First-principles data

A dilute Te solute in Pt2ZrGa in Cmcm was studied in r²SCAN (remark: it replaces Ga), where its heat of solution at saturation equals 1.81 eV and its change of volume equals 10.5 Å³ per solute atom.
A dilute solid solution of tungsten in orthorhombic NiPd₂Te₂ in Ibam was studied in r²SCAN (remark: it replaces Pd), where its heat of solution at saturation equals 1.50 eV and its change of volume equals 0.1 Å³ per solute atom.
Within r²SCAN, a dilute Ga solute in Mn2CoGe in Imm2 (remark: it replaces Ge) is found to have a heat of solution at saturation of -0.23 eV and a change of volume of 0.1 Å³ per solute atom.
A dilute Cr solute in V3Te4 in C2/m was studied in r²SCAN (remark: it replaces V), where its heat of solution at saturation equals -0.01 eV, its change of volume equals 1.6 Å³ per solute atom and its solute moment equals 3.3 μB.
A dilute solid solution of silicon in orthorhombic EuZrSe₃ in Pnma was studied in r²SCAN (remark: it replaces Zr), where its heat of solution at saturation equals 1.26 eV and its change of volume equals -6.4 Å³ per solute atom.
Within r²SCAN, a dilute solid solution of aluminum in cubic ZrCu₂Zn in Fm3̄m (remark: it replaces Zn) is found to have a heat of solution at saturation of -0.12 eV and a change of volume of 1.0 Å³ per solute atom.
Within r²SCAN, a dilute solid solution of platinum in gamma-titanium aluminide in P4/mmm (remark: it replaces Al) is found to have a heat of solution at saturation of -0.02 eV and a change of volume of -1.1 Å³ per solute atom.
The dilute B(N) defect in cubic ZrTi₇N₈ in Fm3̄m was studied in r²SCAN, where its heat of solution at saturation equals 0.61 eV and its change of volume equals 3.1 Å³ per solute atom.
Within r²SCAN, a dilute solid solution of phosphorus in L12 Mn₃Ge in Pm3̄m (remark: it replaces Ge) is found to have a heat of solution at saturation of 0.96 eV and a change of volume of -4.1 Å³ per solute atom.
Within r²SCAN, a dilute Rh solute in CoSn3 in Cmce (remark: it replaces Co) is found to have a heat of solution at saturation of -0.18 eV and a change of volume of 2.3 Å³ per solute atom.
A dilute solid solution of manganese in rhombohedral SrSn₃ in R3̄m was studied in r²SCAN (remark: it replaces Sn), where its heat of solution at saturation equals 0.78 eV, its change of volume equals -1.9 Å³ per solute atom and its solute moment equals 4.3 μB.
Within r²SCAN, a dilute solid solution of antimony in fluorite-type cobalt disilicide in Fm3̄m (remark: it replaces Si) is found to have a heat of solution at saturation of 1.48 eV and a change of volume of 10.0 Å³ per solute atom.
Within r²SCAN, a dilute solid solution of platinum in ε-Cu₃Sn in Pmmn (remark: it replaces Cu) is found to have a heat of solution at saturation of 0.49 eV and a change of volume of 3.9 Å³ per solute atom.
A dilute solid solution of iridium in hexagonal Ti₃Rh₂In₃ in P6̄2m was studied in r²SCAN (remark: it replaces Rh), where its heat of solution at saturation equals -0.01 eV and its change of volume equals 0.5 Å³ per solute atom.
Within r²SCAN, a dilute solid solution of magnesium in rock-salt scandium monoselenide (remark: it replaces Sc) is found to have a heat of solution at saturation of 0.60 eV, a change of volume of 1.0 Å³ per solute atom and a strongest binding with a neighbouring vacancy of -0.02 eV.
A dilute Au solute in Pt7Cu in Fm-3m was studied in r²SCAN (remark: it replaces Cu), where its heat of solution at saturation equals 0.21 eV and its change of volume equals 5.3 Å³ per solute atom.
The dilute B(Ge) defect in orthorhombic dicobalt germanide in Pnma was studied in r²SCAN, where its heat of solution at saturation equals 0.89 eV and its change of volume equals -4.7 Å³ per solute atom.
A dilute solid solution of tantalum in orthorhombic RuIr₃O₈ in Immm was studied in r²SCAN (remark: it replaces Ir), where its heat of solution at saturation equals 0.77 eV and its change of volume equals 3.9 Å³ per solute atom.
A dilute solid solution of copper in cubic Ti₇TaN₈ in Fm3̄m was studied in r²SCAN (remark: it replaces Ta), where its heat of solution at saturation equals 1.22 eV and its change of volume equals -2.0 Å³ per solute atom.
The dilute B(Si) defect in hexagonal yttrium disilicide in P6/mmm was studied in r²SCAN, where its heat of solution at saturation equals 0.48 eV, its change of volume equals -10.1 Å³ per solute atom and its strongest binding with a neighbouring vacancy equals -0.70 eV.
Within r²SCAN, a dilute solid solution of copper in cubic ZrNi₂Zn₂₀ in Fd3̄m (remark: it replaces Ni) is found to have a heat of solution at saturation of -0.05 eV and a change of volume of 2.7 Å³ per solute atom.
A dilute solid solution of aluminum in orthorhombic YNiGa₂ in Cmcm was studied in r²SCAN (remark: it replaces Ga), where its heat of solution at saturation equals 0.24 eV and its change of volume equals 0.9 Å³ per solute atom.
A dilute solid solution of palladium in cubic Nb₃Al₂C in P4₁32 was studied in r²SCAN (remark: it replaces Al), where its heat of solution at saturation equals 0.27 eV and its change of volume equals 0.1 Å³ per solute atom.
Within r²SCAN, a dilute P solute in La5Ir2 in C2/c (remark: it replaces Ir) is found to have a heat of solution at saturation of 0.49 eV and a change of volume of 2.0 Å³ per solute atom.